DFT results

Q: What does PBEsol+DMFT give for Bi substituting for Nb (site 2 of 2) in Ca2Nb3O8 [C2/m] (1 in 6)?
A: The maximum long-time d-shell magnetic moment in the paramagnetic phase is 0.292 μB and the instantaneous d-shell moment (maximum over sites) is 1.486 μB.